YAgCr2O8 (I-4m2)
functional: r2SCAN meta-GGA
r2SCAN Eg w/o SOC: 1.29 eV

Y4GeAsTe2 (P2/m)
functional: r2SCAN+rVV10
stiffness matrix element C11: 133 GPa
stiffness matrix element C12: 35.0 GPa
stiffness matrix element C13: 47.7 GPa
stiffness matrix element C22: 132 GPa
stiffness matrix element C23: 47.8 GPa
stiffness matrix element C33: 115 GPa

C12H8CdN4O2 (P21/c)
functional: r2SCAN+rVV10
B0: 18 GPa

Zr2Ag2Al (Cmmm)
functional: r2SCAN meta-GGA
cell volume per atom: 19.6 A^3/atom

CsNaThCl6 (P-31c)
functional: r2SCAN+rVV10
DOS effective mass md* of the conduction band: 35 m0
conduction band effective density of states Nc at 300 K: 5.2e+21 cm⁻³
ΔE to next CB: 0.00 eV
effective mass of holes: 18 m0
hole DOS effective mass: 20 m0
effective density of states in the valence band at 300 K: 2.3e+21 cm⁻³

AcPdI (R-3m)
functional: HSE06 hybrid DFT
calculated minimum direct band gap: 0.62 eV
bandgap calculated with spin–orbit coupling (SOC): 0.57 eV
calculated direct gap Eg,dir with spin-orbit coupling included: 0.64 eV

Zr3TaPd12 (P4/mmm)
functional: r2SCAN meta-GGA
formation energy from the elements: -0.68 eV per atom

La2Ni4AgSi3 (P-4m2)
functional: r2SCAN meta-GGA
La 5d projected DOS at the Fermi level (states/eV per La atom): 0.70
La 4f projected DOS at the Fermi level (states/eV per La atom): 0.083
Ni 3d projected DOS at the Fermi level (states/eV per Ni atom): 0.66
Ag 4d projected DOS at the Fermi level (states/eV per Ag atom): 0.11
Si 3p projected DOS at the Fermi level (states/eV per Si atom): 0.54

Sc3As2S (P-3m1)
functional: r2SCAN meta-GGA
modulus of elasticity in shear: 65.1 GPa
Young's modulus E: 159 GPa
Poisson's coefficient ν: 0.22
density: 4.47 g/cm3
bulk modulus of elasticity: 93.6 GPa
universal elastic anisotropy (AU): 0.33

BPBr6 (Pnma)
functional: HSE06 hybrid DFT
calculated minimum direct band gap: 3.96 eV
bandgap calculated with spin–orbit coupling (SOC): 3.89 eV

La2SnSe (Cmcm)
functional: r2SCAN+rVV10
stiffness matrix element C44: 17.4 GPa
stiffness matrix element C55: 71.1 GPa
stiffness matrix element C66: 23.4 GPa

Y3Ni2Zn (P4/mmm)
functional: r2SCAN meta-GGA
reflectance at 450 nm: 39 %
reflectance at 550 nm: 42 %
reflectance at 633 nm: 43 %
reflectance at 650 nm: 46 %